According to harmonic transition-state theory on r2SCAN+rVV10//rev-vdW-DF2, the reaction CO* → C* + O* on Al-terminated NiAl(100) (remark: the same calculation in rev-vdW-DF2 missed its lab check on barriers) has a log10(k_f/s⁻¹) at 200 °C of 7.4, a log10(k_f/s⁻¹) at 300 °C of 8.4, a log10(k_f/s⁻¹) at 400 °C of 9.1, a log₁₀(k_−1/s⁻¹), reverse step, per site with θ = 1 for each reacting adsorbate, T = 300 °C of -7.5 and a log10 of the reactive sticking coefficient at 300 °C of 0.0.
According to harmonic transition-state theory on r2SCAN+rVV10//rev-vdW-DF2, the reaction SiH2F2* → SiH2F* + F* on Pt(111) (remark: the same calculation in rev-vdW-DF2 missed its lab check on barriers; it probably has a faster way to split; only an estimate, as no saddle converged; a reactant or product has no intact minimum) has a log₁₀(k_−1/s⁻¹), reverse step, per site with θ = 1 for each reacting adsorbate, T = 300 °C of 13.1.
According to HISS, Ca on Al's site next to a vacancy of N in wurtzite AlN [P63mc] (net spin 0 μB at charge +2 and 1 μB at charge +1) has a total mass-weighted distortion ΔQ (+2/+1) of 2.61 amu^½ Å and a ΔR_max between charge states +2 and +1 of 0.31 Å.
According to r2SCAN with HSE06 band edges, interstitial Ag in YAG (Y3Al5O12) [Ia-3d] (remark: a lower state may be missing; less sure for a partly filled d or f shell; the host's gap may be too narrow) has a (2+/+) thermodynamic transition level above the valence band edge of 1.58 eV and a (2+/+) thermodynamic transition level below the conduction band edge of 4.67 eV.